First-principles data

B3CsO9Zn4 in P2/c was studied in r²SCAN, where its heat capacity per unit mass at constant volume and 298 K equals 0.502 J g⁻¹ K⁻¹.